Calculated properties

Formula & Space group & Method & Calculated bandgap [eV] \\
\hline
Gd$_7$Ni$_2$Te$_2$ & Imm2 & HSE06 hybrid DFT & 0.00 \\
Na$_2$AsSe$_2$S & C2/m & HSE06 hybrid DFT & 2.07 \\
Pb7Ti8SiO32 & Fmm2 & HSE06 hybrid DFT & 2.68 \\
alpha-tetraphosphorus trisulfide & Pnma & HSE06 hybrid DFT & 3.35 \\
CuZn2GaTe4 & I-42m & HSE06 hybrid DFT & 1.68 \\
U2PtAl3 & P63/mmc & r2SCAN meta-GGA & 0.00 \\
Cu$_{16}$Zn$_7$CrSn$_8$S$_{32}$ & C2 & HSEsol & 1.28 \\
RaTiO$_3$ & R3m & r²SCAN+rVV10 & 3.15 \\